Within rev-vdW-DF2, Sn4S7Te in Pm is found to have a DOS near EF (about ±0.4 eV) of 0.111 states/eV per atom. The (1 0 0) face of Zn2InAl2 in I4/mmm (film thickness 4.0 Å) was studied in r2SCAN+SOC, where its theoretical electronic band gap equals 0.00 eV.